{"compound": "rock-salt TiN", "system": "Al on the Ti site (Al_Ti), 1/16 substitution", "method": "LAK", "remark": "doubtful: it includes the strain energy of another functional's geometry", "ΔE_sub [eV]": 1.45}
{"compound": "AgGaPtO₄", "space_group": "Imma", "system": "Cd on the Ag site (Cd_Ag), 1/4 substitution", "method": "SOGGA11", "remark": "doubtful: the moment doesn't fit the electron count, so bands are partly filled on this k-mesh", "total magnetization of the cell [μB]": 0.659, "max. atomic spin moment ms [μB]": 0.170}
{"compound": "Fe2Si", "space_group": "P4/mmm", "method": "vdW-DF2", "electronic density of states near the Fermi level (within about 0.2 eV) [states/eV per atom]": 0.648, "degree of spin polarisation around EF [%]": 30.86, "max. atomic spin moment ms [μB]": 2.555}
{"compound": "YPt₅Al₂", "space_group": "I4/mmm", "method": "MACE-MPA-0 (machine-learned potential)", "C44 [GPa]": 80.41, "Poisson's ratio νH in the Hill approximation": 0.333, "longitudinal acoustic velocity (polycrystalline average) [km s⁻¹]": 4.354, "transverse wave speed cT in a polycrystalline solid [km s⁻¹]": 2.179, "Debye temperature from elastic constants [K]": 288.7}
{"compound": "Mo₂AsS₂", "space_group": "P2₁/m", "system": "(010) face, 6.3 Å slab", "method": "DFT-HSE06", "electronic density of states near the Fermi level (within about 0.2 eV) [states/eV per atom]": 0.299}
{"compound": "Ir₂PdSn₄", "space_group": "R3̄m", "system": "Cd on the Sn site (Cd_Sn) (6-fold site), 1/16 substitution", "method": "optB88-vdW", "electronic density of states near the Fermi level (within about 0.4 eV) [states/eV per atom]": 0.449}
{"compound": "Ti₃Ni₄As₄", "space_group": "I4̄2m", "system": "P on the As site (P_As) (site 2 of 2), 1/12 substitution", "method": "DD-RSH-CAM", "calculated largest energy gap near the Fermi level [eV]": 0.781, "calculated HOMO-LUMO gap [eV]": 0.781}
{"compound": "WCo", "space_group": "R3̄m", "method": "PBEsol+SOC", "electronic density of states near the Fermi level (within about 0.2 eV) [states/eV per atom]": 1.150, "max. atomic spin moment ms [μB]": 0.684, "maximum absolute m_orb over all atomic sites [μB]": 0.060}
{"compound": "ordered Cd₀.₇₅Hg₀.₂₅Se", "space_group": "Pmn2₁", "method": "DFT-HSE06", "calculated largest energy gap near the Fermi level [eV]": 1.105, "calculated HOMO-LUMO gap [eV]": 1.105}
{"compound": "Ba3IrO6", "system": "(010) film, about 12 Å thick (on the ordered crystal's own axes), with S for the outermost O", "method": "DFT-PBEsol", "net magnetic moment μ [μB/atom]": 0.20}
{"compound": "gamma-Ba₄Ta₂O₉", "space_group": "P6₃/m", "system": "Zr on the Ta site (Zr_Ta), 1/4 substitution", "method": "DFT-r2SCAN", "calculated largest energy gap near the Fermi level [eV]": 3.613, "calculated HOMO-LUMO gap [eV]": 0.915}
{"compound": "ordered W₀.₅Mo₀.₅Ge₀.₅Si₁.₅", "space_group": "Cmcm", "method": "DFT-PBEsol", "lowest zone-center optical phonon frequency (negative if imaginary) [cm^-1]": 114.8}
{"compound": "Rb₂AgBr₃", "space_group": "Pnma", "system": "Pb on the Ag site (Pb_Ag), 1/8 substitution", "method": "DFT-PBEsol", "remark": "doubtful", "ΔE_sub [eV]": 1.12}
{"compound": "Hf₂TiSiO₈", "space_group": "I4̄m2", "system": "In on the Si site (In_Si), 1/4 substitution", "method": "DFT (LDA)", "remark": "doubtful: the moment doesn't fit the electron count, so bands are partly filled on this k-mesh", "total magnetization of the cell [μB]": 0.661, "max. atomic spin moment ms [μB]": 0.057}
{"compound": "Li₂RuSnO₆", "space_group": "Pnn2", "system": "(100) face, 4.9 Å slab", "method": "DFT-r2SCAN", "ionization energy [eV]": 6.13}
{"compound": "TiPdNiGa", "space_group": "F4̄3m", "system": "(110) face, 4.2 Å slab", "method": "DFT-r2SCAN", "work function [eV]": 4.33}